Simulation summary

At the r2SCAN+rVV10 on rescaled r2SCAN geometries level, the bound H–vacancy pair, with the vacancy on the Si site, in WSi₂ [I4/mmm] (hydrogen with 1 W and 4 Si in its coordination shell) (remark: not checked against measurements) shows an E_b of interstitial H to the vacancy (no ZPE, E_b > 0 for attraction) of 1.78 eV and a zero-point-corrected vacancy binding energy E_bind of interstitial H (ZPE from r2SCAN, positive when binding is favorable) of 1.84 eV.